First-principles data

Compound; Symmetry; Case; Method; Remark; Result
Na1 Sb1 Zn1; P4/nmm, #129; structure optimized with r2SCAN; r2SCAN + Boltzmann transport with a constant mean free path; "not checked against measurements; it has a gap, or nearly one, in some functional, so may be no metal"; "transverse orbital magnetoresistance Δρ/ρ (averaged over three axes, with field times mean free path at 100 T nm) 7.1 %; transverse orbital magnetoresistance Δρ/ρ (averaged over three axes, with field times mean free path at 1000 T nm) 160 %; longitudinal orbital magnetoresistance Δρ/ρ (averaged over three axes, with field times mean free path at 100 T nm) 2.4 %; longitudinal orbital magnetoresistance Δρ/ρ (averaged over three axes, with field times mean free path at 1000 T nm) 14 %"
4H-SiC; -; silicon-site silver, 4H phase, Si h-site, charge q = 0, 3 unpaired spins, defect density 1e20 cm⁻³; PBEsol (partly with r2SCAN force constants) + T-matrix and Boltzmann transport; "the same calculation in r2SCAN missed its lab check; leaves out scattering by the defect's spin or reorientation; from a small supercell, whose images affect the defect strongly"; "lattice thermal conductivity at 300 K (perpendicular to c) 156 W/(m K); lattice thermal conductivity at 300 K (along c) 139 W/(m K)"
gaseous AsH2(OEt)⁻; -; doublet, anion of: ethoxyarsine; ωB97X-D3(BJ); the ion is at best metastable; "As-H distance (center to ligand) 1.526 Å; As-O distance 2.257 Å; H-As-H angle 93 degrees; H-As-O angle 85 degrees"
Al(C₂H₅)₂F* on Al-terminated Al₃Ti(110); -; -; r2SCAN+rVV10//rev-vdW-DF2; "the same calculation in rev-vdW-DF2 missed its lab check; some starts fell apart, so it may be short-lived"; "adsorption energy (negative if bound) -1.54 eV; formation energy (against Al(s), CH4(g), HF(g) and H2(g)) 0.28 eV"
initially clean, siloxane-terminated α-quartz SiO₂(0001) surface after adsorption of 1.4 HBr molecules per nm²; -; A = 1.44 nm² per surface cell; r2SCAN+rVV10; a rebuilt layer, which a real surface needn't reach; "mean Bader charge before the modification (surface Si bonded to 1 Br of the added atoms) 3.35 e; mean Bader charge after the modification (surface Si bonded to 1 Br of the added atoms) 3.25 e; mean length of the intact back bonds to O before the modification (surface Si bonded to 1 Br of the added atoms) 1.607 Å; mean length of the intact back bonds to O after the modification (surface Si bonded to 1 Br of the added atoms) 1.611 Å"
F-doped silicon oxide (SiOF) with 7 at.% F (amorphous Si₃₆F₈O₆₈ model); -; reaction Si-F + HF → Si-F + HF of one molecule with one Si-F bond, at one 1.58 Å bond picked for a low transition state, with the attacked Si bonded to F at 1.58, O at 1.60, O at 1.61 and O at 1.61 Å, and the leaving F to Si at 1.58 Å, the 2nd of 2 such; r2SCAN+rVV10; "not checked against measurements; the glass is a bond-switching model"; energy of the molecule beside the bond before it reacts (relative to the free gas and the empty glass) -0.47 eV
clean (100)-oriented TiN surface; -; reaction Mo(NMe2)4 → Mo(NMe2)3* + NMe2* (Mo(NMe2)4 = tetrakis(dimethylamido)molybdenum), slab cell with a surface area of 1.16 nm²; RPBE//r2SCAN+rVV10; "r2SCAN+rVV10 missed its lab check on barriers; a higher saddle may lie on the way; a structure isn't fully relaxed; crowded by its periodic images; the path was followed in a higher electronic state"; "activation barrier (from the adsorbed state) 0.87 eV; transition-state energy (relative to the separated reactants) 1.60 eV"
adsorbate-free Ru (0001) facet; -; O atom (bonded to C, and to 2 Ru of the surface) of intact adsorbed benzaldehyde, adsorbate coverage of 0.99 per nm²; PBEsol ΔSCF on r2SCAN+rVV10 geometries; not checked against measurements; core-level O 1s binding-energy shift (relative to O bonded to C in gaseous benzaldehyde, after adding the adsorbate-free surface's work function) -1.58 eV
Si(111), with one H on each top Si atom; -; etch step (*Si)SiHF2 + HCl(g) → *SiH + SiHClF2(g) (HCl breaking the last Si-Si back bond), 1.15 nm² cell; transition-state theory on HSE06-D3(BJ)//r2SCAN+rVV10; r2SCAN+rVV10 missed its lab check on barriers; "log10 of the rate of crossing the barrier in s⁻¹ (from the gas at 1 Torr, per free site, 25 °C) -19.1; log10 of the rate of crossing the barrier in s⁻¹ (from the gas at 1 Torr, per free site, 250 °C) -10.0; log10 of the rate of crossing the barrier in s⁻¹ (from the gas at 1 Torr, per free site, 600 °C) -5.0; log10 of the rate constant of crossing the barrier in s⁻¹ (from the adsorbed state, 25 °C) -13.2; log10 of the rate constant of crossing the barrier in s⁻¹ (from the adsorbed state, 250 °C) -2.8"
dissociative electron capture by gaseous C₂F₄ to give C₂F₃ + F⁻; -; parent molecule: tetrafluoroethylene; PBE0-D3(BJ)//ωB97X-D3(BJ); not checked against measurements; thermochemical threshold energy at 0 K 2.13 eV
the reaction NbH2(Cp)* → NbH(Cp)* + H* on Si-terminated NbSi2(10-12); -; -; r2SCAN+rVV10//rev-vdW-DF2; "the same calculation in rev-vdW-DF2 missed its lab check; the surface itself rearranges"; activation barrier from the adsorbed reactant 0.14 eV
adsorbed SiF₃ on Si-terminated C54-TiSi₂(111); -; -; RPBE//rev-vdW-DF2; the same calculation in rev-vdW-DF2 missed its lab check; formation energy (against HF(g), SiH4(g) and H2(g)) -3.48 eV